Relaxed structures from a DFT study of Mg on Si's site at the Si core of the basal 90° Shockley partial in SiC (P63mc)

They can include metastable forms and reference structures, such as a clean host or a free molecule. Learned potentials proposed many of the starting structures, and made any amorphous part.

The defect in the dipole's cell (C448MgSi447, charge +2), relaxed in r2SCAN:
896
Lattice="19.5304 -20.1947 -1.4829 17.7455 20.1947 1.5496 0 0 12.3107" pbc="T T T"
C 7.007 -2.976 -0.084
Si 5.329 -2.252 -0.101
C 19.089 -17.97 -0.019
Si 20.897 -17.346 -0.025
C 20.977 -15.454 -0.004
C 15.68 -15.419 0.004
Si 17.463 -14.795 0.004
Si 22.774 -14.831 -0.001
C 17.496 -12.906 0.02
C 22.811 -12.927 0.023
Si 15.737 -12.268 0.023
Si 21.041 -12.289 0.023
Si 26.388 -12.326 0.044
C 10.43 -10.405 0.026
C 15.735 -10.393 0.036
C 21.051 -10.394 0.039
C 26.397 -10.407 0.049
Si 13.964 -9.769 0.036
Si 19.273 -9.76 0.041
Si 24.617 -9.761 0.045
C 8.648 -7.944 0.005
C 29.97 -7.837 0.05
Si 10.42 -7.348 0.038
C 31.799 -5.312 0.034
Si 6.932 -4.848 -0.033
Si 28.171 -4.626 0.04
C 33.699 -2.801 0.011
C 28.158 -2.658 0.021
Si 31.925 -2.164 0.005
C 13.942 -7.894 0.051
C 19.252 -7.863 0.056
C 24.613 -7.843 0.056
Si 15.698 -7.253 0.059
Si 21.024 -7.234 0.059
Si 26.394 -7.202 0.058
C 10.412 -5.502 0.061
C 15.648 -5.371 0.08
C 20.975 -5.34 0.074
C 26.378 -5.277 0.064
Si 12.14 -4.813 0.082
Si 17.396 -4.726 0.081
Si 22.744 -4.701 0.078
C 12.085 -2.93 0.128
C 17.285 -2.834 0.101
C 22.644 -2.799 0.101
Si 15.487 -2.217 0.115
Si 20.809 -2.191 0.099
Si 26.244 -2.14 0.05
C 15.267 -0.333 0.142
C 20.616 -0.304 0.119
Si 18.791 0.324 0.115
Si 24.095 0.386 0.099
Si 10.32 -2.404 0.155
Si 13.435 0.279 0.192
C 9.898 -0.572 0.451
C 8.308 -0.557 1.101
Si 7.888 -2.389 1.441
C 2.92 -0.318 1.421
Si 4.754 0.292 1.37
C 4.933 2.181 1.434
Si 6.777 2.764 1.439
Si 18.243 -17.329 1.524
C 23.653 -15.475 1.534
C 18.322 -15.441 1.539
Si 14.835 -14.766 1.549
Si 20.11 -14.812 1.539
Si 7.765 -7.343 1.538
C 7.778 -5.489 1.521
C 4.429 -2.873 1.45
Si 2.706 -2.213 1.457
Si 34.652 -2.188 1.543
C 34.847 -0.29 1.516
C 29.389 -0.203 1.495
Si 36.671 0.335 1.517
Si 31.407 0.428 1.527
C 31.559 2.292 1.542
Si 33.36 2.897 1.543
C 6.818 4.671 1.494
C 12.207 9.773 1.55
Si 10.429 10.424 1.542
C 15.796 12.311 1.533
C 21.098 12.287 1.534
Si 17.582 12.932 1.53
Si 22.87 12.892 1.535
Si 12.236 12.966 1.531
C 17.636 14.827 1.511
C 22.905 14.768 1.512
Si 14.086 15.484 1.512
Si 19.43 15.453 1.505
C 19.541 17.351 1.476
Si 17.799 17.995 1.482
C 25.486 -12.953 1.576
C 14.855 -12.889 1.56
C 20.148 -12.915 1.558
Si 13.095 -12.254 1.562
Si 18.384 -12.279 1.561
Si 23.711 -12.303 1.567
C 13.089 -10.395 1.573
C 18.388 -10.393 1.576
C 23.723 -10.397 1.581
Si 11.314 -9.794 1.569
Si 16.614 -9.759 1.578
Si 21.942 -9.759 1.581
Si 27.29 -9.764 1.591
C 11.303 -7.936 1.577
C 16.59 -7.872 1.595
C 21.93 -7.853 1.595
C 27.294 -7.835 1.594
Si 13.055 -7.29 1.592
Si 18.354 -7.241 1.598
Si 23.709 -7.219 1.597
Si 29.078 -7.199 1.589
C 13.021 -5.418 1.617
C 18.3 -5.354 1.615
C 23.676 -5.313 1.611
C 29.089 -5.263 1.581
Si 9.541 -4.912 1.601
Si 14.754 -4.748 1.623
Si 20.058 -4.716 1.616
Si 25.456 -4.656 1.615
Si 30.911 -4.676 1.574
C 19.947 -2.822 1.633
C 30.965 -2.751 1.555
C 25.401 -2.734 1.639
Si 18.135 -2.202 1.639
Si 23.534 -2.168 1.638
Si 29.155 -2.131 1.554
Si 21.481 0.345 1.648
C 10.514 2.084 1.647
C 15.951 2.202 1.64
C 21.283 2.229 1.622
C 26.45 2.524 1.6
Si 12.309 2.767 1.642
Si 17.713 2.838 1.626
Si 23.017 2.879 1.619
Si 28.14 3.063 1.566
C 12.241 4.669 1.6
C 17.623 4.726 1.6
C 22.939 4.761 1.594
C 28.203 4.897 1.563
Si 8.627 5.28 1.56
Si 14.024 5.328 1.597
Si 19.386 5.367 1.594
Si 24.676 5.44 1.588
Si 29.954 5.481 1.561
C 8.635 7.212 1.553
C 13.994 7.237 1.574
C 19.344 7.259 1.575
C 24.65 7.307 1.573
C 29.962 7.338 1.57
Si 12.206 7.857 1.567
Si 17.561 7.88 1.573
Si 22.872 7.901 1.573
Si 28.183 7.938 1.57
C 17.551 9.772 1.555
C 22.858 9.771 1.559
Si 15.776 10.406 1.55
Si 21.089 10.401 1.553
Si 26.397 10.391 1.565
C 9.556 -3.083 1.665
C 14.656 -2.857 1.652
Si 12.87 -2.257 1.676
C 17.941 -0.317 1.651
C 23.359 -0.276 1.67
Si 16.119 0.31 1.67
Mg 26.663 0.517 1.653
C 12.583 -0.376 1.757
Si 10.708 0.186 1.89
Si 7.49 0.207 2.748
C 5.613 -0.36 2.881
Si 6.932 -4.848 3.045
C 7.007 -2.976 2.993
Si 5.328 -2.252 2.977
C 32.207 -0.264 3.04
Si 2.064 0.321 2.969
C 7.684 2.103 2.968
C 2.232 2.211 2.991
Si 4.052 2.823 2.981
Si 5.929 5.326 3.034
C 20.284 14.81 3.048
Si 22.066 15.425 3.043
Si 16.771 15.465 3.047
C 16.876 17.366 3.025
C 19.094 -17.97 3.059
Si 20.898 -17.346 3.053
C 20.979 -15.453 3.074
C 15.688 -15.42 3.081
Si 17.465 -14.795 3.082
Si 22.775 -14.831 3.077
C 17.498 -12.905 3.097
C 22.812 -12.926 3.101
Si 15.739 -12.267 3.101
Si 21.041 -12.289 3.1
Si 26.388 -12.326 3.122
C 10.43 -10.404 3.105
C 15.736 -10.391 3.114
C 21.051 -10.394 3.116
C 26.397 -10.407 3.126
Si 13.965 -9.768 3.115
Si 19.273 -9.759 3.118
Si 24.618 -9.76 3.123
C 8.648 -7.943 3.083
C 13.943 -7.893 3.13
C 19.252 -7.863 3.134
C 24.615 -7.842 3.134
C 29.972 -7.838 3.13
Si 10.42 -7.348 3.116
Si 15.698 -7.253 3.136
Si 21.024 -7.234 3.136
Si 26.397 -7.2 3.136
C 10.412 -5.502 3.139
C 26.387 -5.275 3.146
C 31.805 -5.32 3.112
Si 28.185 -4.627 3.127
C 33.717 -2.81 3.087
C 28.195 -2.667 3.118
Si 31.952 -2.167 3.086
Si 34.032 0.355 3.057
Si 28.95 0.579 3.098
C 34.193 2.242 3.074
C 28.982 2.392 3.101
Si 9.547 2.689 3.138
Si 25.608 2.99 3.143
Si 30.768 2.966 3.097
C 9.529 4.622 3.117
C 14.942 4.709 3.141
C 20.288 4.737 3.135
C 30.805 4.824 3.098
C 25.554 4.854 3.141
Si 11.323 5.291 3.129
Si 16.714 5.353 3.134
Si 22.039 5.386 3.13
Si 27.302 5.49 3.105
C 11.312 7.215 3.108
C 16.675 7.252 3.114
C 22.002 7.27 3.113
C 27.3 7.343 3.108
Si 9.531 7.855 3.093
Si 14.886 7.87 3.11
Si 20.222 7.886 3.111
Si 25.521 7.926 3.112
C 9.537 9.779 3.082
C 14.882 9.771 3.092
C 20.208 9.77 3.095
C 25.512 9.782 3.104
Si 13.104 10.41 3.086
Si 18.438 10.404 3.09
Si 23.737 10.394 3.096
C 13.123 12.327 3.071
C 18.455 12.301 3.072
C 23.738 12.265 3.079
Si 14.916 12.942 3.068
Si 20.232 12.921 3.069
C 14.965 14.844 3.052
C 15.648 -5.371 3.157
C 20.975 -5.34 3.151
Si 12.139 -4.813 3.16
Si 17.395 -4.726 3.158
Si 22.744 -4.699 3.152
C 12.085 -2.93 3.205
C 17.285 -2.834 3.176
C 22.646 -2.8 3.165
Si 10.32 -2.404 3.233
Si 15.487 -2.217 3.191
Si 20.813 -2.192 3.167
Si 26.305 -2.113 3.211
C 15.266 -0.333 3.217
C 20.628 -0.306 3.174
Si 18.797 0.324 3.18
Si 24.199 0.4 3.225
C 13.253 2.17 3.193
C 18.626 2.215 3.164
C 23.911 2.268 3.165
Si 15.027 2.817 3.174
Si 20.375 2.853 3.156
Si 13.434 0.279 3.268
C 9.898 -0.572 3.529
C 26.144 -0.268 3.452
C 8.308 -0.557 4.178
Si 4.753 0.292 4.448
C 4.429 -2.873 4.528
Si 7.888 -2.389 4.519
Si 2.705 -2.213 4.535
C 2.917 -0.318 4.5
C 29.651 -0.221 4.539
C 4.932 2.182 4.512
Si 6.777 2.764 4.517
C 17.988 19.892 4.537
Si 18.245 -17.329 4.602
C 23.653 -15.475 4.612
C 18.325 -15.44 4.617
Si 14.838 -14.762 4.623
Si 20.11 -14.812 4.617
C 14.858 -12.886 4.637
C 20.149 -12.914 4.636
Si 13.094 -12.257 4.638
Si 18.384 -12.279 4.639
Si 23.711 -12.303 4.645
Si 11.314 -9.794 4.647
Si 7.765 -7.342 4.615
C 7.777 -5.489 4.599
C 31 -2.772 4.637
Si 34.66 -2.19 4.623
Si 29.215 -2.101 4.629
C 34.861 -0.292 4.597
Si 36.676 0.335 4.597
Si 31.443 0.396 4.594
C 31.585 2.28 4.616
Si 33.366 2.894 4.619
C 6.818 4.671 4.572
C 28.182 4.885 4.639
Si 8.627 5.28 4.637
Si 29.948 5.472 4.642
C 8.636 7.212 4.631
C 29.956 7.332 4.648
Si 12.206 7.857 4.645
Si 17.561 7.88 4.65
Si 28.181 7.94 4.648
C 12.207 9.772 4.627
C 17.551 9.772 4.632
C 22.855 9.774 4.637
Si 10.43 10.423 4.621
Si 15.776 10.405 4.628
Si 21.087 10.402 4.631
Si 26.397 10.392 4.643
C 15.796 12.31 4.61
C 21.097 12.288 4.612
Si 17.582 12.931 4.607
Si 22.869 12.893 4.613
Si 12.239 12.963 4.609
C 17.637 14.826 4.588
C 22.904 14.768 4.59
Si 14.093 15.479 4.59
Si 19.43 15.453 4.582
C 19.542 17.351 4.553
Si 17.8 17.995 4.558
C 25.486 -12.953 4.654
C 13.089 -10.396 4.65
C 18.388 -10.393 4.654
C 23.723 -10.397 4.658
Si 16.615 -9.759 4.656
Si 21.941 -9.761 4.658
Si 27.29 -9.764 4.668
C 11.303 -7.937 4.655
C 16.59 -7.872 4.672
C 21.927 -7.856 4.672
C 27.296 -7.834 4.672
Si 13.055 -7.289 4.67
Si 18.354 -7.241 4.675
Si 23.705 -7.223 4.675
Si 29.08 -7.197 4.671
C 13.021 -5.418 4.694
C 18.3 -5.354 4.692
C 23.668 -5.322 4.687
C 29.096 -5.26 4.666
Si 9.541 -4.912 4.679
Si 14.754 -4.748 4.701
Si 20.058 -4.716 4.692
Si 25.446 -4.67 4.693
Si 30.924 -4.682 4.655
C 9.556 -3.083 4.743
C 14.656 -2.856 4.729
C 19.947 -2.821 4.703
C 25.368 -2.772 4.715
Si 18.135 -2.202 4.712
Si 23.515 -2.17 4.705
C 17.942 -0.316 4.719
C 23.306 -0.281 4.721
Si 16.119 0.31 4.743
Si 21.465 0.342 4.708
C 10.514 2.084 4.724
C 15.95 2.202 4.715
C 21.273 2.229 4.696
C 26.442 2.392 4.718
Si 12.309 2.767 4.72
Si 17.712 2.838 4.7
Si 23.005 2.883 4.695
Si 28.156 3.05 4.665
C 12.241 4.669 4.677
C 17.623 4.726 4.676
C 22.932 4.765 4.672
Si 14.025 5.328 4.674
Si 19.385 5.367 4.669
Si 24.665 5.453 4.665
C 13.995 7.237 4.652
C 19.344 7.259 4.652
C 24.644 7.317 4.654
Si 22.869 7.905 4.651
Si 12.87 -2.257 4.753
C 12.584 -0.376 4.835
Si 10.709 0.186 4.967
Si 26.676 0.554 5.008
Si 7.49 0.207 5.826
C 5.612 -0.36 5.959
Si 2.063 0.321 6.05
Si 28.836 0.569 6.015
C 7.684 2.103 6.046
C 19.091 -17.97 6.14
Si 20.897 -17.346 6.132
Si 6.932 -4.848 6.123
C 7.007 -2.976 6.071
Si 5.328 -2.252 6.055
C 32.24 -0.269 6.124
Si 34.037 0.352 6.14
C 2.231 2.211 6.07
Si 4.052 2.823 6.06
Si 5.929 5.326 6.112
C 18.454 12.302 6.15
Si 14.917 12.94 6.147
Si 20.231 12.921 6.147
C 14.968 14.84 6.131
C 20.283 14.811 6.126
Si 22.066 15.425 6.121
Si 16.773 15.463 6.125
C 16.882 17.364 6.103
C 20.978 -15.453 6.152
C 15.687 -15.42 6.158
Si 17.464 -14.796 6.158
Si 22.774 -14.831 6.155
C 17.498 -12.906 6.175
C 22.812 -12.927 6.178
Si 15.739 -12.266 6.177
Si 21.041 -12.289 6.178
Si 26.388 -12.326 6.199
C 10.429 -10.406 6.183
C 15.736 -10.391 6.192
C 21.05 -10.395 6.194
C 26.397 -10.408 6.204
Si 13.964 -9.769 6.192
Si 19.272 -9.76 6.196
Si 24.618 -9.76 6.2
C 8.648 -7.943 6.16
C 13.942 -7.894 6.207
C 19.251 -7.864 6.211
C 24.614 -7.842 6.211
C 29.973 -7.839 6.209
Si 10.42 -7.348 6.193
Si 15.698 -7.253 6.214
Si 21.022 -7.235 6.213
Si 26.398 -7.2 6.213
C 10.413 -5.501 6.216
C 15.648 -5.371 6.235
C 20.971 -5.342 6.228
C 26.384 -5.276 6.222
C 31.809 -5.325 6.194
Si 12.14 -4.813 6.237
Si 17.396 -4.725 6.235
Si 22.738 -4.703 6.227
Si 28.175 -4.603 6.197
C 22.631 -2.803 6.237
C 33.728 -2.816 6.168
C 28.168 -2.614 6.177
Si 20.802 -2.19 6.242
Si 31.967 -2.165 6.166
C 20.604 -0.304 6.242
C 18.618 2.215 6.24
C 34.201 2.241 6.153
C 23.873 2.261 6.244
C 29.029 2.415 6.163
Si 9.547 2.689 6.215
Si 20.365 2.853 6.231
Si 25.563 2.994 6.227
Si 30.777 2.967 6.162
C 9.529 4.622 6.194
C 14.942 4.708 6.218
C 20.283 4.738 6.212
C 25.546 4.848 6.206
C 30.817 4.83 6.171
Si 11.323 5.291 6.207
Si 16.715 5.352 6.211
Si 22.032 5.389 6.205
Si 27.296 5.49 6.181
C 11.312 7.215 6.186
C 16.675 7.251 6.191
C 21.999 7.272 6.191
C 27.295 7.342 6.185
Si 9.531 7.854 6.171
Si 14.887 7.869 6.188
Si 20.22 7.887 6.189
Si 25.518 7.929 6.189
C 9.537 9.778 6.16
C 14.883 9.771 6.17
C 20.207 9.77 6.173
C 25.511 9.785 6.183
Si 13.105 10.409 6.164
Si 18.437 10.405 6.168
Si 23.736 10.395 6.174
C 13.124 12.325 6.15
C 23.737 12.266 6.156
C 12.086 -2.929 6.283
C 17.286 -2.833 6.252
Si 10.321 -2.404 6.31
Si 15.488 -2.217 6.268
Si 26.219 -2.094 6.26
C 15.268 -0.332 6.293
Si 13.435 0.279 6.345
Si 18.785 0.324 6.252
Si 24.055 0.369 6.302
C 13.253 2.17 6.27
Si 15.027 2.817 6.251
C 25.833 -0.237 6.423
C 9.898 -0.572 6.607
C 8.308 -0.557 7.256
Si 4.753 0.292 7.526
C 4.429 -2.873 7.606
Si 7.888 -2.389 7.597
Si 2.705 -2.213 7.613
C 2.918 -0.318 7.579
C 29.628 -0.205 7.552
Si 31.404 0.392 7.637
C 4.932 2.181 7.59
Si 6.777 2.764 7.595
C 6.818 4.671 7.65
C 19.542 17.351 7.632
Si 17.8 17.995 7.639
C 17.985 19.892 7.621
Si 18.24 -17.33 7.681
C 23.652 -15.476 7.69
C 18.322 -15.441 7.695
Si 14.834 -14.765 7.696
Si 20.109 -14.812 7.695
C 25.486 -12.953 7.731
C 14.856 -12.888 7.713
C 20.148 -12.915 7.713
Si 13.093 -12.259 7.715
Si 18.383 -12.28 7.716
Si 23.711 -12.303 7.722
C 13.088 -10.398 7.728
C 18.388 -10.393 7.732
C 23.723 -10.398 7.735
Si 11.314 -9.795 7.724
Si 16.615 -9.759 7.734
Si 21.94 -9.762 7.736
Si 27.291 -9.765 7.745
C 11.303 -7.937 7.733
C 21.926 -7.857 7.75
C 27.295 -7.836 7.749
Si 7.766 -7.342 7.693
Si 13.055 -7.289 7.748
Si 29.077 -7.192 7.744
C 7.778 -5.489 7.676
C 29.089 -5.25 7.735
Si 30.918 -4.675 7.728
C 30.986 -2.767 7.707
Si 34.656 -2.189 7.704
Si 29.2 -2.072 7.685
C 34.849 -0.291 7.691
Si 36.669 0.335 7.683
C 31.589 2.277 7.688
Si 33.363 2.891 7.692
Si 28.165 3.049 7.694
C 22.923 4.767 7.749
C 28.18 4.885 7.71
Si 8.627 5.28 7.715
Si 19.383 5.367 7.748
Si 24.659 5.448 7.739
Si 29.949 5.47 7.709
C 8.635 7.212 7.709
C 13.995 7.236 7.73
C 19.343 7.259 7.73
C 24.644 7.312 7.73
C 29.955 7.332 7.724
Si 12.206 7.856 7.723
Si 17.56 7.88 7.728
Si 22.867 7.904 7.728
Si 28.18 7.937 7.725
C 12.208 9.772 7.706
C 17.55 9.772 7.71
C 22.856 9.773 7.715
Si 10.43 10.423 7.699
Si 15.776 10.405 7.706
Si 21.087 10.402 7.709
Si 26.397 10.393 7.72
C 15.796 12.31 7.689
C 21.097 12.288 7.69
Si 17.581 12.931 7.686
Si 22.869 12.893 7.69
Si 12.241 12.961 7.689
C 17.637 14.826 7.668
C 22.904 14.768 7.668
Si 14.096 15.477 7.669
Si 19.43 15.453 7.661
C 16.589 -7.872 7.75
Si 18.353 -7.241 7.753
Si 23.703 -7.224 7.752
C 13.021 -5.418 7.772
C 18.298 -5.353 7.77
C 23.662 -5.323 7.764
Si 9.541 -4.912 7.757
Si 14.755 -4.747 7.778
Si 20.056 -4.715 7.77
Si 25.439 -4.674 7.762
C 9.557 -3.083 7.821
C 14.658 -2.856 7.807
C 19.944 -2.82 7.783
C 25.343 -2.775 7.78
Si 12.871 -2.257 7.831
Si 18.133 -2.2 7.791
Si 23.479 -2.174 7.783
C 17.939 -0.314 7.8
C 23.195 -0.29 7.805
Si 16.118 0.31 7.822
Si 21.406 0.339 7.794
C 10.514 2.084 7.802
C 15.948 2.202 7.794
C 21.252 2.23 7.776
C 26.431 2.405 7.76
Si 12.31 2.767 7.798
Si 17.709 2.837 7.779
Si 22.98 2.888 7.767
C 12.241 4.669 7.755
C 17.622 4.725 7.754
Si 14.025 5.328 7.752
C 12.585 -0.376 7.912
Si 26.6 0.558 7.933
Si 10.709 0.186 8.045
Si 7.491 0.207 8.903
C 5.614 -0.36 9.036
Si 28.769 0.572 8.975
C 7.007 -2.976 9.149
Si 5.328 -2.252 9.133
Si 2.063 0.321 9.128
C 7.684 2.103 9.123
C 2.231 2.211 9.148
Si 4.052 2.823 9.138
C 19.087 -17.97 9.217
Si 20.895 -17.346 9.21
C 20.977 -15.454 9.23
C 15.681 -15.42 9.235
Si 17.462 -14.796 9.236
Si 22.774 -14.831 9.233
C 8.648 -7.944 9.238
Si 6.932 -4.848 9.201
C 33.709 -2.807 9.246
C 28.146 -2.62 9.24
Si 31.939 -2.163 9.24
C 32.165 -0.262 9.214
Si 34.007 0.357 9.226
C 34.189 2.241 9.234
C 29.009 2.399 9.212
Si 30.765 2.962 9.215
C 30.81 4.824 9.244
Si 5.929 5.326 9.19
Si 9.531 7.854 9.248
C 9.537 9.777 9.237
C 14.883 9.771 9.248
Si 13.105 10.409 9.243
Si 18.437 10.405 9.246
C 13.124 12.325 9.23
C 18.454 12.302 9.228
C 23.738 12.265 9.234
Si 14.917 12.94 9.227
Si 20.231 12.921 9.225
C 14.968 14.841 9.212
C 20.283 14.811 9.204
Si 22.066 15.425 9.199
Si 16.772 15.464 9.205
C 16.88 17.365 9.185
C 17.496 -12.906 9.252
C 22.811 -12.927 9.256
Si 15.737 -12.268 9.254
Si 21.04 -12.29 9.256
Si 26.388 -12.326 9.277
C 10.43 -10.406 9.259
C 15.736 -10.392 9.269
C 21.05 -10.395 9.271
C 26.397 -10.408 9.281
Si 13.964 -9.769 9.269
Si 19.272 -9.76 9.274
Si 24.617 -9.761 9.278
C 13.943 -7.893 9.284
C 19.25 -7.864 9.289
C 24.612 -7.844 9.288
C 29.971 -7.836 9.284
Si 10.42 -7.348 9.271
Si 15.698 -7.253 9.292
Si 21.021 -7.236 9.291
Si 26.396 -7.204 9.288
C 10.413 -5.502 9.294
C 15.648 -5.371 9.313
C 20.969 -5.343 9.306
C 26.379 -5.283 9.293
C 31.802 -5.317 9.272
Si 12.14 -4.813 9.315
Si 17.396 -4.725 9.314
Si 22.735 -4.706 9.308
Si 28.166 -4.609 9.267
C 17.288 -2.832 9.333
C 22.623 -2.806 9.325
Si 15.488 -2.216 9.347
Si 20.795 -2.189 9.326
Si 26.2 -2.123 9.31
C 20.584 -0.303 9.34
C 25.774 -0.252 9.35
Si 18.776 0.324 9.342
Si 23.98 0.373 9.337
C 13.254 2.17 9.349
C 18.614 2.215 9.323
C 23.867 2.265 9.309
Si 9.547 2.689 9.293
Si 15.028 2.817 9.33
Si 20.36 2.855 9.314
Si 25.559 2.994 9.275
C 9.529 4.622 9.272
C 14.942 4.708 9.297
C 20.281 4.739 9.292
C 25.547 4.842 9.28
Si 11.323 5.291 9.285
Si 16.715 5.352 9.29
Si 22.03 5.39 9.286
Si 27.299 5.481 9.255
C 11.312 7.215 9.263
C 16.675 7.251 9.27
C 21.998 7.273 9.269
C 27.296 7.335 9.264
Si 14.887 7.869 9.266
Si 20.219 7.887 9.267
Si 25.519 7.928 9.266
C 20.207 9.771 9.251
C 25.512 9.783 9.259
Si 23.736 10.394 9.251
C 12.086 -2.929 9.361
Si 10.321 -2.404 9.388
C 15.27 -0.332 9.374
Si 13.436 0.279 9.424
C 9.899 -0.572 9.684
C 8.309 -0.557 10.333
Si 4.754 0.292 10.604
C 4.429 -2.873 10.684
Si 7.889 -2.389 10.674
Si 2.706 -2.213 10.691
C 2.92 -0.318 10.655
C 29.351 -0.188 10.659
Si 31.364 0.431 10.723
C 4.933 2.181 10.667
Si 6.777 2.764 10.672
C 6.818 4.671 10.727
C 17.637 14.827 10.746
C 22.905 14.768 10.746
Si 14.089 15.482 10.747
Si 19.43 15.453 10.739
C 19.542 17.352 10.711
Si 17.799 17.995 10.717
C 17.985 19.892 10.701
Si 18.238 -17.329 10.758
C 23.652 -15.476 10.767
C 18.319 -15.441 10.772
Si 14.835 -14.764 10.776
Si 20.108 -14.812 10.772
C 25.486 -12.953 10.809
C 14.855 -12.889 10.791
C 20.147 -12.915 10.791
Si 13.093 -12.257 10.792
Si 18.383 -12.28 10.794
Si 23.711 -12.303 10.8
C 13.089 -10.397 10.803
C 18.387 -10.393 10.81
C 23.723 -10.398 10.813
Si 11.314 -9.795 10.801
Si 16.614 -9.76 10.812
Si 21.94 -9.762 10.814
Si 27.29 -9.764 10.823
C 11.303 -7.937 10.81
C 16.589 -7.872 10.828
C 21.925 -7.859 10.827
C 27.293 -7.834 10.827
Si 7.766 -7.343 10.771
Si 13.055 -7.289 10.825
Si 18.353 -7.241 10.831
Si 23.702 -7.227 10.83
Si 29.075 -7.195 10.82
C 7.778 -5.489 10.754
C 13.021 -5.418 10.85
C 18.3 -5.353 10.849
C 23.66 -5.328 10.842
C 29.083 -5.254 10.809
Si 9.541 -4.912 10.834
Si 25.437 -4.686 10.834
Si 30.905 -4.669 10.803
C 25.347 -2.795 10.845
C 30.952 -2.744 10.782
Si 34.648 -2.188 10.779
Si 29.138 -2.104 10.772
C 34.837 -0.289 10.764
Si 36.665 0.335 10.758
Si 26.359 0.558 10.826
C 31.559 2.293 10.767
C 26.442 2.366 10.815
Si 22.992 2.89 10.848
Si 33.356 2.896 10.769
Si 28.171 3.021 10.752
C 12.241 4.669 10.833
C 17.622 4.726 10.834
C 22.927 4.768 10.826
C 28.177 4.859 10.789
Si 8.627 5.28 10.793
Si 14.025 5.328 10.83
Si 19.384 5.367 10.829
Si 24.661 5.454 10.814
Si 29.946 5.463 10.784
C 8.635 7.211 10.786
C 13.995 7.237 10.808
C 19.343 7.259 10.809
C 24.644 7.316 10.803
C 29.953 7.325 10.802
Si 12.206 7.857 10.8
Si 17.56 7.88 10.806
Si 22.868 7.905 10.805
Si 28.18 7.936 10.803
C 12.207 9.773 10.784
C 17.551 9.772 10.788
C 22.856 9.773 10.792
Si 10.429 10.424 10.775
Si 15.776 10.405 10.784
Si 21.087 10.402 10.787
Si 26.397 10.391 10.798
C 15.796 12.311 10.768
C 21.097 12.288 10.767
Si 17.582 12.932 10.764
Si 22.869 12.892 10.768
Si 12.238 12.965 10.766
Si 14.755 -4.747 10.856
Si 20.058 -4.715 10.851
C 9.557 -3.083 10.898
C 14.657 -2.856 10.885
C 19.947 -2.82 10.869
Si 12.871 -2.257 10.909
Si 18.134 -2.201 10.874
Si 23.49 -2.175 10.863
C 17.939 -0.315 10.889
C 23.228 -0.283 10.896
Si 16.118 0.31 10.905
Si 21.422 0.34 10.882
C 10.514 2.084 10.88
C 15.949 2.202 10.874
C 21.262 2.23 10.855
Si 12.31 2.767 10.876
Si 17.71 2.838 10.86
C 12.585 -0.376 10.99
Si 10.709 0.186 11.123
Si 7.491 0.207 11.981
C 5.614 -0.36 12.113
Si 2.064 0.321 12.203
Si 28.962 0.61 12.232
C 7.684 2.103 12.201
C 2.231 2.211 12.225
Si 4.052 2.823 12.215
C 25.944 -0.308 12.28
C 32.13 -0.256 12.281
Si 34.004 0.36 12.296
C 34.18 2.243 12.309
C 28.987 2.404 12.315
Si 30.771 2.977 12.312
C 9.529 4.622 12.35
C 30.805 4.828 12.326
C 25.551 4.854 12.336
Si 5.929 5.326 12.268
Si 27.305 5.481 12.337
C 11.312 7.215 12.341
C 16.675 7.251 12.348
C 22.001 7.271 12.348
C 27.301 7.336 12.34
Si 9.531 7.854 12.326
Si 14.886 7.87 12.344
Si 20.222 7.887 12.345
Si 25.521 7.924 12.343
C 9.536 9.779 12.314
C 14.882 9.771 12.326
C 20.208 9.77 12.328
C 25.513 9.781 12.337
Si 13.104 10.41 12.32
Si 18.438 10.405 12.324
Si 23.737 10.393 12.329
C 13.123 12.327 12.307
C 18.455 12.301 12.305
C 23.738 12.264 12.312
Si 14.916 12.942 12.303
Si 20.232 12.921 12.303
C 14.965 14.845 12.288
C 20.284 14.81 12.282
Si 22.066 15.425 12.276
Si 16.77 15.465 12.282
C 16.873 17.367 12.261
C 13.253 2.17 12.427
C 18.623 2.215 12.402
C 23.898 2.267 12.38
Si 9.547 2.689 12.371
Si 15.027 2.817 12.408
Si 20.372 2.854 12.394
Si 25.593 3.001 12.402
C 14.942 4.709 12.375
C 20.287 4.738 12.371
Si 11.323 5.291 12.362
Si 16.714 5.353 12.369
Si 22.038 5.387 12.366
C 17.988 19.892 13.772
